SnAlFe6C2 (Fm-3m, cubic) / DFT-PBEsol / wavenumber of the lowest-lying optical phonon at the Brillouin zone centre (negative if imaginary) 106.9 cm^-1
IrRbS2 (P63/mmc, hexagonal) / PET-OMat-S (machine-learned potential) / wavenumber of the lowest-lying optical phonon at the Brillouin zone centre (negative if imaginary) 35.32 cm^-1
PbPdTi (F-43m, cubic) / EAM (force field) / wavenumber of the lowest-lying optical phonon at the Brillouin zone centre (negative if imaginary) 125.1 cm^-1
MgCu2-type Ni2Sc, pressurized to 5 GPa / DFT-PBEsol / wavenumber of the lowest-lying optical phonon at the Brillouin zone centre (negative if imaginary) 113.6 cm^-1
RhKCs2Cl6 (Fm-3m, cubic) / DFT-PBEsol / wavenumber of the lowest-lying optical phonon at the Brillouin zone centre (negative if imaginary) 20.76 cm^-1 / absorption edge at α = 10 μm⁻¹ 3.388 eV / reflectance R at λ = 589 nm 12.05 % / n at 589 nm 2.063 / extinction coefficient κ (λ = 589 nm) 0.027 / n at 193 nm 1.915
Ag5Pd4 (C2/m, monoclinic) / PET-MAD-S 1.6 (machine-learned potential) / wavenumber of the lowest-lying optical phonon at the Brillouin zone centre (negative if imaginary) 67.88 cm^-1
BiInLi2Br6 (R-3, rhombohedral) / MACE-MPA-0 (machine-learned potential) / wavenumber of the lowest-lying optical phonon at the Brillouin zone centre (negative if imaginary) 23.84 cm^-1
Hf2Ti3Cr2N7 (R3m, rhombohedral) / PET-OMat-S (machine-learned potential) / wavenumber of the lowest-lying optical phonon at the Brillouin zone centre (negative if imaginary) 76.36 cm^-1
Ca2HFBr2 (P-4m2, tetragonal) / PET-MAD-S 1.6 (machine-learned potential) (remark: doubtful: it relaxed to a cell whose proportions differ from the given one's by over 8%) / wavenumber of the lowest-lying optical phonon at the Brillouin zone centre (negative if imaginary) 80.61 cm^-1
Co3Fe (I4/mmm, tetragonal) / DFT-PBEsol / wavenumber of the lowest-lying optical phonon at the Brillouin zone centre (negative if imaginary) 203.3 cm^-1
TiIrCoCu (F-43m) / MACE-MPA-0 (machine-learned potential) / wavenumber of the lowest-lying optical phonon at the Brillouin zone centre (negative if imaginary) 159.4 cm^-1
MgAg2Sr2O2Se2 (I4/mmm, tetragonal) / hybrid DFT (HSE06) / wavenumber of the lowest-lying optical phonon at the Brillouin zone centre (negative if imaginary) 49.85 cm^-1
hexagonal lanthanum oxysulfide (P-3m1, trigonal), (0001) in-plane biaxial strain of +4.5% / DFT (LDA) / wavenumber of the lowest-lying optical phonon at the Brillouin zone centre (negative if imaginary) 105.5 cm^-1
P4SO6 (P21/c, monoclinic), pressurized to 2 GPa / HSE06+D3(BJ) / wavenumber of the lowest-lying optical phonon at the Brillouin zone centre (negative if imaginary) 55.88 cm^-1
BiNiZr2P (P63/mmc, hexagonal) / MACE-MPA-0 (machine-learned potential) / wavenumber of the lowest-lying optical phonon at the Brillouin zone centre (negative if imaginary) 47.69 cm^-1
W2HfTa (Fm-3m, cubic) / vdW-DF2 / wavenumber of the lowest-lying optical phonon at the Brillouin zone centre (negative if imaginary) 129.9 cm^-1
SnNiRu2Si2 (P4/mmm, tetragonal) / SevenNet-l3i5 (machine-learned potential) (remark: doubtful: it relaxed to a cell whose proportions differ from the given one's by over 8%) / wavenumber of the lowest-lying optical phonon at the Brillouin zone centre (negative if imaginary) -51.77 cm^-1
C2H6N10S2 (P-1, triclinic), pressurized to 4.5 GPa / PET-OMat-S+D3(BJ) (machine-learned potential) / wavenumber of the lowest-lying optical phonon at the Brillouin zone centre (negative if imaginary) 110.5 cm^-1
NiPt4Ag5 (Pmmm, orthorhombic) / EAM (force field) / wavenumber of the lowest-lying optical phonon at the Brillouin zone centre (negative if imaginary) 31.84 cm^-1
PbZn2Te4 (I-42m, tetragonal) / PET-OMAD-S (machine-learned potential) / wavenumber of the lowest-lying optical phonon at the Brillouin zone centre (negative if imaginary) 54.13 cm^-1
AgIrCoTi (P4222, tetragonal) / PET-OMat-S (machine-learned potential) / wavenumber of the lowest-lying optical phonon at the Brillouin zone centre (negative if imaginary) -47.02 cm^-1
dhcp aluminum, (0001) in-plane biaxial strain of +1.5% / DFT-PBEsol / wavenumber of the lowest-lying optical phonon at the Brillouin zone centre (negative if imaginary) 87.31 cm^-1
PtBa2F6 (I4/mmm, tetragonal) / MACE-MPA-0 (machine-learned potential) / wavenumber of the lowest-lying optical phonon at the Brillouin zone centre (negative if imaginary) -36.95 cm^-1
C6H14N2Te10 (P-1, triclinic) / r²SCAN+D4 / wavenumber of the lowest-lying optical phonon at the Brillouin zone centre (negative if imaginary) 30.45 cm^-1 / ⟨ε_∞⟩ 7.290 / zero-frequency electronic refractive index (directional average) 2.700